formula & symmetry & case & method & remark & E$_{surf}$ [J/m^2] \\
\hline
Na$_2$RbSbO$_4$(100) surface & I-42m & 8.9 Å film & r2SCAN & - & 0.58 \\
AgV$_4$S$_8$(001) surface & I-4m2 & 14.4 Å film & MACE-MPA-0 (machine-learned potential) & - & 0.13 \\
PtCuSb(110) surface & F-43m & 6.4 Å film & r2SCAN & - & 0.93 \\
Ru$_5$Hf$_4$Y(110) surface & P4/mmm & 4.6 Å film & PBEsol & - & 2.22 \\
Sc2BiS & R-3m & (11-20) surface, 7.6 Å film & r2SCAN & - & 0.89 \\
SnZrS$_4$(100) surface & P2$_1$ & 18.7 Å film & HSE06 & - & 0.39 \\
RhLaCa$_2$(110) surface & Cmcm & 3.7 Å film & r2SCAN+SOC & doubtful: it includes the strain energy of another functional's geometry & 0.75 \\
Al$_3$AuSc$_2$(10-10) surface & P6$_3$/mmc & 13.9 Å film & PBEsol & - & 1.45 \\
InAg$_3$Ca(100) surface & I4mm & 6.2 Å film & HSE06 & doubtful: it includes the strain energy of another functional's geometry & 0.75 \\
WTa$_2$(10-11) surface & P-3m1 & 9.2 Å film & r2SCAN & - & 3.49 \\
RhCu & I41/amd & (001) surface, 11.1 Å film & r2SCAN & - & 2.30 \\
La3GaO & C2/m & (010) surface, 8.7 Å film & r2SCAN+D3(BJ)-ATM & - & 0.94 \\